Calculated properties

[HSE06 ΔSCF on r2SCAN+rVV10 geometries] pristine (001) facet of m-HfO2, surface Hf atom (bonded to 5 O, and to O and F of the adsorbate; 1.2 Å below the adsorbate-free surface's top heavy atom) beside reacted hexafluoroacetylacetone (enol) (split into C5HF6O2 (on Hf and O) and H (on O)), coverage 0.95 per nm² (remark: its lab check passed, but had no case like this; the surface is metastable, as it has a lower form; other products may be lower; less sure for a transition metal in a compound): core-level Hf 4f7/2 binding-energy shift (relative to the substrate's own line) = 0.08 eV